First-principles data

We ran PET-OMat-S (machine-learned potential) on the (110) surface of L10 NiFe (P4/mmm) (5.2 Å film) and found that its surface energy σ is 2.49 J/m2.
When the (110) surface of L10 NiZn (P4/mmm) (9.6 Å film) is calculated with PET-OMat-S (machine-learned potential), the surface energy σ is 1.59 J/m2.
When the orthorhombic Zn2SSe (010) surface (Pmc21, no. 26) (13.7 Å film) is calculated with DFT-LDA, the surface energy σ is 0.55 J/m2.
We ran DFT (PBEsol) on the face-centered cubic elemental ruthenium (110) surface (8.0 Å film) and found that its surface energy σ is 3.26 J/m2.